aqueous cleavage of the Si-O bond of Si(OH)2-O in the ring Si(OH)2O(Si(OH)2O)2 (a cluster model of strained SiO2) by water, pure water, 3 explicit water molecules added, via the associative pathway by LC-ωPBE-D3(BJ)/SMD//B3LYP-D4 (remark: this method missed its lab check) => Gibbs energy barrier at 25 °C (largest rise from the reactants or any minimum reached first) 82.7 kJ/mol, log10 of the Eyring rate per bond in s⁻¹ (25 °C, in pure water) -1.7
pristine RuAl(110), surface Ru atom (bonded to 6 Al and 4 Ru, and to N of the adsorbate; 0.2 Å above the adsorbate-free surface's top heavy atom) beside intact adsorbed HNEtMe, 1.00 nm⁻² coverage by RPBE ΔSCF on r²SCAN+rVV10 geometries (remark: its lab check passed, but had no case like this; its calibration, in a metal, may not carry over) => core-level Ru 3d5/2 binding energy (from the Fermi level, calibrated to one measured line) 278.88 eV
α-cristobalite SiO2(101) with 4.9 single silanols per nm², Si atom (in C2H6O2Si; bonded to 2 O, and to O of the surface) of the adsorbed product of the step O-Si(nPr)(OMe)2* + H → O-Si(OMe)2* + C3H8 (earlier: Si(nPr)(OMe)3 binds at O-H and loses OMe as MeOH), coverage 0.61 per nm² by PBEsol ΔSCF on r²SCAN+rVV10 geometries (remark: not checked against measurements; the product may have lower forms) => core-level Si 2p3/2 binding-energy shift (relative to Si bonded to 3 O and C in gaseous Si(nPr)(OMe)3) 1.14 eV
gas-phase dissociative ionization e⁻ + 1-C6H12 → nPr + allyl⁺ + 2 e⁻, parent molecule: 1-hexene, allyl: allyl radical by B2GP-PLYP-D3(BJ)//ωB97X-D3(BJ) (remark: this method's mean absolute error is over its lab check's limit) => thermochemical threshold energy at 0 K 11.03 eV
initially bare TiN(100), after adsorbing 16.8 F per nm², 0.71 nm² cell by r²SCAN+rVV10 (remark: a rebuilt layer, which a real surface needn't reach; from a provisional projection; the slab may be too thin) => mean ICOHP of the intact back bonds to N before the modification (surface Ti bonded to 1 F of the added atoms) -3.36 eV, mean ICOHP of the intact back bonds to N after the modification (surface Ti bonded to 1 F of the added atoms) -3.37 eV
hydroxylated (0001) slab of wurtzite ZnO (bridging OH: 5.6 nm⁻²), C atom (in C2H3O2; bonded to 3 H and C) of reacted acetic acid (split into C2H3O2 (on Zn) and H (on O)), 0.92 nm⁻² coverage by HSE06 ΔSCF on r²SCAN+rVV10 geometries (remark: not checked against measurements; the slab has an unscreened polarization field; other products may be lower) => core-level C 1s binding-energy shift (relative to C bonded to 3 H and C in gaseous AcOH) -2.52 eV
A-type La₂O₃, v_O–Ge_La pair, ground-state structure at each charge state q by DD-r²SCAN (remark: not checked against measurements) => relaxation volume (charge +1, Fermi level at the valence band top) 0.1 Å³, relaxation volume (charge +1, Fermi level at the conduction band bottom) 0.6 Å³, slope of the formation energy with tensile biaxial strain in the (001) plane (charge +1, Fermi level at the valence band top) 220 meV/%, slope of the formation energy with tensile strain under uniaxial stress along [100] (charge +1, Fermi level at the valence band top, minimum over orientations) 36 meV/%, slope of the formation energy with tensile strain under uniaxial stress along [100] (charge +1, Fermi level at the valence band top, maximum over orientations) 55 meV/%
gas-phase dissociation NMe⁺ (rearranged) → N + CH3⁺ by ωB97M-V//ωB97X-D3(BJ) (remark: not checked against measurements) => dissociation energy at 0 K 5.41 eV
monoclinic HfO₂ (P2₁/c), S_O, 3-fold coordinated O site, q = 0, S off-center after relaxation, defect density 1e20 cm⁻³, orientational average by r²SCAN + T-matrix and Boltzmann transport (remark: this method missed its lab check; the host's anharmonic force constants fit less well than usual) => lattice thermal conductivity at 300 K (free paths limited by boundaries to 20 nm) 4.72 W/(m K), lattice thermal conductivity at 300 K (free paths limited by boundaries to 100 nm) 7.10 W/(m K), lattice thermal conductivity at 300 K (free paths limited by boundaries to 1000 nm) 9.82 W/(m K)
OH⁻ attack on a Ge(SiH₃)₃-SiH₃ cluster representing SiGe with Ge–Si bond rupture in aqueous medium, direct mechanism with no adduct intermediate, 3 additional explicit waters, etchant concentration 1 mol/L by r²SCAN-D4/SMD//B3LYP-D4 (remark: this method missed its lab check; the change with temperature is unreliable; ωB97M-V's barriers for Ge and SiGe are far above those from measured etch rates) => log10 of the Eyring rate per bond in s⁻¹ (80 °C, 1 mol/L of etchant) -6.8
AlI₃* dissociation to AlI₂* + I* on the CoAl(110) surface exposing both Al and Co by optB88-vdW//rev-vdW-DF2 (remark: the same calculation in rev-vdW-DF2 missed its lab check; it probably has a faster way to split) => energy of the transition state relative to the gas-phase reactant -3.27 eV
Gd,Ge-codoped polar orthorhombic (Pca2_1) ZrO₂ with Gd on 12.5% and Ge on 6.25% of the cation sites and compensating vacancies on 3.12% of the O sites, fully relaxed, single Zr₂₆Gd₄Ge₂O₆₂ SQS by HSE06 on r²SCAN+rVV10 geometries (remark: not checked against measurements; the polar phase is strongly distorted; 4f levels left out) => theoretical band gap (counting any defect levels) 5.35 eV
P42/nmc-phase Hf₀.₅Zr₀.₅O₂ whose cation sites are 3.12% Mg and whose O sites are 1.56% vacant, the vacancies compensating the dopant, ε_xx = ε_yy = +2% referred to the polar phase's (111) plane, this phase's own lowest-energy orientation, one SQS realization, Zr₁₆Hf₁₅MgO₆₃ by PBEsol (remark: not checked against measurements; the tetragonal cell is distorted, and is tetragonal only on average) => theoretical band gap (counting any defect levels) 3.98 eV
OH on bare, buckled-dimer Si₀.₅Ge₀.₅(100) with p(2×2) periodicity, molecular adsorption, coverage 0.82 nm⁻² by rev-vdW-DF2//r²SCAN+rVV10 (remark: the same calculation in r2SCAN+rVV10 missed its lab check; one random arrangement of the alloy) => adsorption energy (negative if bound) -4.23 eV
decomposition of adsorbed CNC(CH₂)NC to adsorbed CH₂CNC and adsorbed CN on Ru(0001) with 9.8 preadsorbed O atoms per nm², A = 1.02 nm² by rev-vdW-DF2 (remark: this method missed its lab check on clean surfaces' barriers) => activation barrier from the adsorbed reactant 1.23 eV, reverse activation barrier from the separately adsorbed products 0.11 eV, energy of the transition state less that on the clean surface, both relative to the gas 1.82 eV
layer of Cl adatoms on the (100) surface of HfN with mixed Hf-N termination, A = 1.03 nm² by RPBE//rev-vdW-DF2 (remark: not checked against measurements; the surface itself rearranges; at best metastable in rev-vdW-DF2; a forced packing, past saturation; the program warned about an electronic state) => mean formation energy per adsorbate (12.7 per nm², against Cl2(g)) -1.50 eV